DFT results

According to r2SCANh, LaSc7Al24N32 (space group Cmm2) has an E_f of -1.54 eV per atom.